First-principles data

## SiHOC(CH3)(CHC(CH3)(O)) adsorbed on Rh(100)
rev-vdW-DF2 results
remark: some starts fell apart, so it may be short-lived
internal Si-H bond length of the adsorbate: 1.51 Å

## adsorbed SiH₄ on Si-terminated Mo₃Si(110) carrying 6.7 pre-adsorbed I per nm², cell cross-section 1.35 nm^2
rev-vdW-DF2 results
remark: an adsorbed state may be short-lived
internal Si-H bond length of the adsorbate: 1.49 Å